Calculated properties

LuMg8Rb2Sb8Y (space group C2/m)
functional: SevenNet-l3i5 (machine-learned potential)
formation enthalpy: -0.54 eV atom⁻¹

NiPS2Se (space group C2)
functional: PBE+D3(BJ)
mean interlayer distance: 6.225 Å